We ran r2SCAN+SOC on the (100) surface of Pt4GeSi (C2/m) (10.0 Å film) and found that its work function Φ is 4.9 eV.
When the LiBC<sub>5</sub>(010) surface (Amm2, #38) (11.5 Å thick film) is calculated with PBE, the ionization potential (IP) is 5.2 eV.
We ran PBEsol on PdZnAl (F-43m) and found that its DOS within ~0.2 eV of E<sub>F</sub> is 0.404 states/eV per atom and its Fermi-surface average of v<sub>F</sub> is 10.31 10⁵ m/s.
When Ag substituting for Cu in Cu (Fm-3m) (1 in 27) is calculated with TPSS (remark: doubtful: it includes the strain energy of another functional's geometry), the energy of substitution is 0.5 eV.
When a two-dimensional crystal of Fe<sub>2</sub>AsCl (P4mm, #99) (1L) is calculated with rev-vdW-DF2, the cleaving energy is 0.4 J m-2.
When the ordered Mg<sub>0.5</sub>Zn<sub>0.5</sub>O(11-20) surface (P3m1, #156) (6.6 Å thick film) is calculated with PBE+D3(BJ) (remark: doubtful: it includes the strain energy of another functional's geometry), the surface energy per unit area is 1.4 J m-2.
We ran PBEsol on ordered Mg<sub>0.5</sub>CdZn<sub>0.5</sub>CoO<sub>3</sub> (Cm, #8) and found that its DOS within ~0.4 eV of E<sub>F</sub> is 0.345 states/eV per atom, its spin polarization near the Fermi level is -86.96 % and its highest spin magnetic moment among all atomic sites is 2.562 Bohr magnetons.
We ran PBE+D3 on a two-dimensional crystal of BiSbSe<sub>2</sub>Te (R3m, #160) (2-layer stack) and found that its conduction band minimum below the vacuum level is 4.7 eV.
When the MgSn<sub>2</sub>O<sub>3</sub>(010) surface (P2<sub>1</sub>/m, #11) (4.0 Å thick film) is calculated with PBE0@PBE, the ionization potential (IP) is 6.0 eV.
When the point defect P<sub>C</sub> in Si<sub>2</sub>CGe (R3m, #160) (1 in every 7 substituted) is calculated with AM05 (remark: doubtful: it includes the strain energy of another functional's geometry), the energy of substitution is -0.9 eV.
We ran r2SCAN+D3(BJ)-ATM on ordered Hf<sub>0.75</sub>Zr<sub>0.25</sub>O<sub>2</sub> (P1, #1) and found that its mean atomic volume is 11 Å³/atom.
When the Li<sub>2</sub>SbNbO<sub>6</sub>(11-20) surface (R-3, #148) (10.4 Å thick film) is calculated with PBE, the surface energy per unit area is 1.1 J m-2.
When Sb substituting for Ta in TaNbN (P31m) (16.7% Sb) is calculated with r2SCAN, the cell parameter a is 5.355 Å, the unit-cell edge length c is 5.009 Å, the average of the 3 shortest interatomic distances from the doping site is 2.569 Å and the change in cell volume per atom is 2.874 %.
We ran r2SCAN on the neutral point defect V<sub>Zr</sub> (site 1 of 2) in a sheet of HfZr<sub>2</sub>TaS<sub>8</sub> (periodic cell with 24 atoms) (remark: doubtful) and found that its DOS within ~0.4 eV of E<sub>F</sub> is 0.372 states/eV per atom.
We ran WC on the Co<sub>3</sub>Ga(0001) surface (P6<sub>3</sub>/mmc, #194) (6.1 Å thick film) (remark: doubtful: it includes the strain energy of another functional's geometry) and found that its surface energy per unit area is 2.1 J m-2.
We ran PBE+D3(BJ) on a two-dimensional crystal of FeNbTe<sub>3</sub> (P2<sub>1</sub>/m, #11) (2-layer stack) and found that its avg. NN distance r<sub>NN</sub> is 2.657 Å, its thickness t measured between outermost atomic centres is 11.38 Å and its mean spacing of neighbouring layers is 6.858 Å.